Simulation summary

According to PBE0-D3(BJ)//ωB97X-D3(BJ), gaseous Me2S2 (name: dimethyl disulfide) (remark: not checked against measurements) has an anion vertical detachment energy of 1.81 eV. At the PBE0-D3(BJ)//ωB97X-D3(BJ) level, an intermediate local minimum on the gas-phase silylation path from RhCl(CO)2 + SiHCl3 to Rh(SiCl3)(CO)2 + HCl (singlet, whose only reacting bonds are the old Rh-Cl and the new Rh-Si, off the path) (remark: not checked against measurements) shows a relative enthalpy at 298 K (vs. separated reactants) of -73.9 kJ/mol. According to HSE06 hybrid DFT, Al_W in free-standing monolayer 2H-WSe2 (remark: such values missed their lab check) has a trap level E_t − E_v (+/0) of -0.01 eV, a trap depth E_c − E_t (+/0) of 2.08 eV, an ε(+1/0) − E_vac of -5.48 eV, a trap level E_t − E_v (0/-) of 1.11 eV, a trap depth E_c − E_t (0/-) of 0.97 eV and an ε(0/-1) − E_vac of -4.37 eV. At the B2GP-PLYP-D3(BJ)//ωB97X-D3(BJ) level, the gas-phase dissociative ionization e⁻ + HfCp(NMe2)3 → HfCp(NMe2)2⁺ + NMe2 + 2 e⁻ (remark: not checked against measurements) shows a thermochemical threshold at 0 K of 9.15 eV. According to HISS, Si_3≡Si• + H near the SiO2/Si(001) interface (0.8 angstroms inside the silicon from interface 2) (remark: one site in one model; a lower structure may be missing; the same calculation in HSE06 missed its lab check) has a dissociation energy for release of a free H atom, defect charge q = 0 in both initial and final states of 3.48 eV, an energy gained on binding a free hydrogen atom when the Fermi level lies at the valence band maximum of silicon of 3.48 eV, an E_bind (isolated H atom reference, E_F = E_V + E_g/2 of Si, > 0 if bound) of 3.48 eV and a dissociation energy to release a free H atom with the Fermi level at the CBM of Si (positive if bound) of 3.22 eV. At the r2SCAN+rVV10 level, the band of the wag of CH2 bonded to C and Si (mixed with the rock of CH3 bonded to C; one mode per cell) at the reacting site after the step Si-H* + Si(nPr)Cl3 → Si-Si(nPr)Cl2* + HCl on Si(100)-(2×1), with one H on each dimer atom (1.2 nm² cell) (remark: the product may have lower forms) shows a harm. freq. of 1207 cm-1 and a harmonic frequency of the deuterated isotopologue (D replacing H) of 1007 cm-1. According to rev-vdW-DF2, MoF adsorbed on Mo(110) precovered with 10.7 F per nm² (1.12 nm² cell) (remark: the layer rearranges into a higher form than its reference, and a lower one may exist; the layer has a lower arrangement that the search missed) has a shortest Mo_ads–Mo_surf distance of 2.43 Å and a Mo-F bond length of the adsorbed species of 1.89 Å. According to B2GP-PLYP-D3(BJ)//ωB97X-D3(BJ), the gas-phase dissociation SnMe2(SiH3) → SnMe2 + SiH3 (remark: not checked against measurements) has a BDE(0 K) of 1.62 eV. At the HSE06 on r2SCAN+rVV10 geometries level, the 180° domain wall on (11-20) in wurtzite CdS (the armchair inversion boundary) (remark: not checked against measurements; small changes of the gap are unreliable) shows a calculated energy band gap (of a single domain, on the supercell's k-mesh) of 2.18 eV, a calculated energy band gap (with the walls, on the supercell's k-mesh) of 2.21 eV, a VBM shift relative to a single domain of 0.01 eV and a change in conduction band minimum from the single-domain value of 0.04 eV. According to transition-state theory on rev-vdW-DF2//r2SCAN+rVV10, the reaction N-H* + Ru(EtCp)2 → N-Ru(EtCp)* + EtCpH (Ru(EtCp)2 = bis(ethylcyclopentadienyl)ruthenium) at a full inhibitor layer of 1,2,4-triazole (bound by triazole + NH2* → C2H2N3* + NH3; 3.4 per nm²) on amorphous Si3N4 with 4.3 NH2 and 4.3 NH per nm² (1.16 nm² cell, gas at 10 Pa) (remark: not checked against measurements; its edge-sharing tetrahedra may be unusually reactive; one patch of a glass that a learned potential made; the slab has a lower form; with estimated vibrations) has an Arrhenius activation energy for reaction from the adsorbed state (250 °C) of 3.07 eV, a log10 of the forward rate constant from the adsorbed state (s⁻¹) at 250 °C of -16.7, a log10 of the backward rate constant (s⁻¹) at 250 °C of 2.8, an activation energy from the local Arrhenius slope for gaseous product desorption at 250 °C of 0.70 eV, a log10 of the rate coefficient for desorption of the gaseous product in s⁻¹ at 250 °C of 11.7 and a log10 of the fraction of impinging molecules that react at 250 °C of -28.3. According to transition-state theory on ωB97M-V//r2SCAN+rVV10, the reaction RuCpEt(CO)2 → Ru(C5H5)Et(CO)* + CO (RuCpEt(CO)2 = dicarbonyl(cyclopentadienyl)(ethyl)ruthenium) on SiOCH, modeled as methylated amorphous SiO2 with 2.8 Si-CH3 and 1.4 OH per nm² (A = 1.45 nm², P = 10 Pa) (remark: r2SCAN+rVV10 missed its lab check on sticking probabilities; one patch of a glass that a learned potential made; the slab may have a lower form; with estimated vibrations) has a log10 of the forward rate constant from the adsorbed state (s⁻¹) at 250 °C of -7.3. According to HSE06 on r2SCAN geometries, an O atom (bonded to 1 Ga and 2 Zn; 3.16 Å from the defect) at interstitial H (charge +1; as a hydroxyl; nearest metals Zn at 2.4 Å, Zn at 2.4 Å, In at 2.6 Å, Zn at 2.7 Å and In at 2.9 Å) in amorphous InGaZnO4 (cooled at 3 K/ps) (remark: such values missed their lab check; a learned potential made the glass) has a ¹⁷O C_Q of 5.69 MHz. According to ωB97M-V with measured sublimation enthalpies and rev-vdW-DF2's formation energy of the solid, the reaction 3 Rh(acac)3(g) + 4 SiH4(g) → Rh3Si4(s) + 9 CH3CCH(g) + 63/8 CH2CO(g) + 9/4 CO2(g) + 8 H2(g) + 45/8 H2O(g) (acac: acetylacetonate) (remark: this method missed its lab check) has a ΔH_298K for the reaction of 17.83 eV. According to r2SCAN+rVV10, a T-phase (P42/nmc) ZrO2 (101) film with 5 layers of metal ions and vacuum on both sides (hkl for a 3.6 × 3.6 × 5.2 Å cell, ε_biax = +3%, bare) (remark: this method missed its lab check; it may have no barrier to the lower form; only metastable) has a Δd_1,2/d_bulk (cation layers counted from the surface, average of both surfaces) of -1.1 % and a Δd_2,3/d_bulk (cation layers counted from the surface, average of both surfaces) of 0.0 %. At the harmonic transition-state theory on RPBE//rev-vdW-DF2 level, the reaction SiHI* → SiI* + H* on Si-terminated hexagonal MoSi2(10-11) (remark: the surface itself rearranges; no saddle was found on the path) shows a log₁₀ of the forward rate constant k_f (s⁻¹) at 200 °C of 13.0, a log₁₀ of the forward rate constant k_f (s⁻¹) at 300 °C of 13.1 and a log₁₀ of the forward rate constant k_f (s⁻¹) at 400 °C of 13.1. At the r2SCAN+rVV10 level, wurtzite-structure GaN alloyed with Sc at 33.3% cation-site occupancy, Sc atoms filling entire columns along c (Ga32Sc16N48 supercell, zero stress) shows a cell volume per cation of 24.47 Å^3, a ratio of lattice constants c/a of 1.574 and a mean wurtzite u value of 0.3861. According to rev-vdW-DF2, CH3CH* dissociation to CH3C* + H* at the (111) surface of copper has a d_TS(C-H), breaking bond of 1.77 Å, a magnitude of the imaginary vibrational wavenumber at the saddle point, slab kept rigid of 802 cm-1, a q_ads(TS), net Bader charge of -0.49 e and a ZPE(TS) − ZPE(reactant state) of -0.13 eV. According to r2SCAN+rVV10//rev-vdW-DF2, the reaction 3 Mo(CO)6(g) + SiCl4(g) + 2 H2(g) → Mo3Si(s) + 18 CO(g) + 4 HCl(g) (remark: this method missed its lab check, putting depositions too far uphill) has a ΔE_rxn (electronic) of 17.56 eV, a reaction Gibbs energy at 200 °C with all gaseous species at partial pressures of 1 bar of 5.51 eV, a reaction Gibbs energy at 300 °C with all gaseous species at partial pressures of 1 bar of 3.21 eV and a reaction Gibbs energy at 400 °C with all gaseous species at partial pressures of 1 bar of 0.94 eV. At the r2SCAN meta-GGA level, Al-substituted Si3Ge (P-4m2, 2.08% of Si atoms replaced, dopant density 7.5×10²⁰ cm⁻³) (ordered alloy, periodic array of neutral dopants, site beside 2 Si and 2 Ge, at the undoped r2SCAN lattice, a competing form, moved to the site beside 4 Si, site symmetry -42m) (remark: not checked against measurements) shows an energy relative to the preferred form with site symmetry mm2 of 0.18 eV, an average bond length around Al of 2.421 Å and an Al off-center displacement of 0.00 Å. At the ωB97M-V//ωB97X-D3(BJ) level, the gas-phase dissociative ionization e⁻ + SiCpMe → SiCp + CH3⁺ + 2 e⁻ (remark: not checked against measurements) shows a thermochemical threshold at 0 K of 12.75 eV. At the LAK level, rhombohedral Au7 Cs4 Sn2 in R-3m, no. 166 (r2SCAN lattice parameters and atomic positions) shows a ballistic conductance per unit area across the (0001) plane of 0.193 ×10¹⁵ S/m², a ballistic conductance per unit area across the (10-10) plane of 0.129 ×10¹⁵ S/m², a ballistic conductance per unit area across the (11-20) plane of 0.126 ×10¹⁵ S/m² and a ballistic conductance per unit area across the (10-11) plane of 0.133 ×10¹⁵ S/m². According to transition-state theory with Eckart tunneling on CCSD(T)//ωB97X-D3(BJ), the gas-phase formation of SiCl4 and BHCl2 from SiHCl3 and BCl3 via ligand exchange (remark: not checked against measurements) has a base-10 logarithm of the limiting high-pressure rate constant k_∞ in cm³ molecule⁻¹ s⁻¹ at 100 °C of -32.2, a base-10 logarithm of the limiting high-pressure rate constant k_∞ in cm³ molecule⁻¹ s⁻¹ at 200 °C of -28.5, a base-10 logarithm of the limiting high-pressure rate constant k_∞ in cm³ molecule⁻¹ s⁻¹ at 300 °C of -26.0 and a base-10 logarithm of the limiting high-pressure rate constant k_∞ in cm³ molecule⁻¹ s⁻¹ at 400 °C of -24.3. According to ωB97M-V//ωB97X-D3(BJ), the gas-phase dissociation SiH3(SMe) → SiH3 + SMe (remark: not checked against measurements) has a BDE(0 K) of 3.61 eV. According to r2SCAN on r2SCAN+rVV10 geometries, the reaction Si-H + HF → Si-F + H2 of one molecule with one Si-H bond in hydrogenated amorphous silicon nitride (SiN:H) with 20% H (modelled as Si44N62H26) (at one 1.47 Å bond picked as typical, with the attacked Si bonded to H at 1.47, N at 1.72, N at 1.75 and N at 1.85 Å, and the leaving H to 1 Si) (remark: barely checked against measurements; the glass is a bond-switching model; probably about 0.2 eV too low, to judge by coupled cluster on molecules) has a barrier height ΔE‡ relative to the infinitely separated molecule and glass of 1.38 eV. According to r2SCAN+rVV10, the reaction O-H* + HfCl4 → O-HfCl3* + HCl at a full inhibitor layer of acetylacetone (enol) (bound by Hacac + OH* → C5H7O2* + H2O; 2.8 per nm²) on Co native oxide surface model: wurtzite CoO(0001), 5.7 OH/nm², all bridging (surface cell area 1.40 nm²) (remark: not checked against measurements; from a constrained structure, not a true saddle; the products lie above the transition state) has an apparent barrier (transition state vs. separated reactants) of -1.47 eV and a change in transition-state energy on inhibition, inhibited minus uninhibited, most favourable site on each surface of 1.04 eV. At the RPBE level, a Si-centred dangling bond with mixed Si₂O back-bonding near SiO2 on Si-strained Si0.75Ge0.25(001) (0.7 Å into the Si0.75Ge0.25 from interface 2, total charge 0, reaction: Si-H + HF → Si-F + H2) (remark: one path at one site in one model; an end point may not be fully relaxed; the products have a lower arrangement; not checked against measurements) shows a reverse activation energy of 1.29 eV and a total-energy change from initial to final state of -0.08 eV. According to rev-vdW-DF2 on r2SCAN+rVV10 geometries, one Mn atom on free-standing graphene with a divacancy whose 4 rim atoms each carry one H (remark: the same calculation in r2SCAN+rVV10 missed its lab check) has a binding strength at the deepest site, measured from the isolated atom (positive if bound) of 0.60 eV, an energy at the top of the pass-through barrier, relative to the atom far from the sheet of -0.19 eV, an energy at the global minimum site vs. adatom on the pristine sheet of -0.41 eV and a transition-state energy of through-layer migration, adatom on the pristine layer as reference of 0.00 eV. At the ωB97M-V/SMD//B3LYP-D4 with 12 explicit outer waters level, the electrode reaction [SnCl(OH)4(H2O)]⁻ + 2 H⁺ + 2 e⁻ = [SnCl(OH)2]⁻ + 3 H2O in water (remark: the method's mean absolute error on like measurements is 0.19 V) shows an E°_red (vs. SHE) of 0.09 V. According to scalar-relativistic MP2, a neutral O atom interacting with a neutral Pt atom in vacuum (lowest electronic state found, classical scattering, repulsive part of the potential, vs. center-of-mass energy) (remark: not checked against measurements) has a momentum-transfer cross section at 100 eV of 2.85 Å², a momentum-transfer cross section at 300 eV of 1.79 Å², a momentum-transfer cross section at 1000 eV of 0.956 Å² and a momentum-transfer cross section at 3000 eV of 0.466 Å². According to r2SCAN meta-GGA, Ni on C's site in Mo2C in Pbcn (rich limits set by the pure elements or spontaneous vacancies, ignoring other compounds) (remark: not checked against measurements) has an E_sol(Ni), Mo-rich, μ_Ni = E_bulk(Ni) of 3.30 eV and an E_sol(Ni), C-rich, μ_Ni = E_bulk(Ni) of 3.80 eV. At the ωB97X-D3(BJ) level, gaseous SiH3(nPr)⁺ (doublet, cation of: propylsilane) shows a zero-point energy of 3.149 eV. At the r2SCAN meta-GGA level, a Ga atom (neighbours O at 1.83, 1.93 and 2.05 Å; nearest metal Ga at 3.18 Å; 1.82 Å from the defect) with the most spin in its sphere at an O vacancy (charge +1; the missing O was bonded to 3 Ga; nearest metals Ga at 1.8 Å, Ga at 2.1 Å, Ga at 2.6 Å, Ga at 3.1 Å and Ga at 3.1 Å) in a-GaZnO (Ga:Zn = 5:1) (remark: a learned potential made the glass; this form is never the stable one in HSE06) shows an integrated s spin density within the atom's PAW sphere of 0.215 electrons, a spin-up minus spin-down p occupancy of the atom's PAW sphere of 0.118 electrons and a d-orbital spin population in the atom's PAW sphere of 0.002 electrons.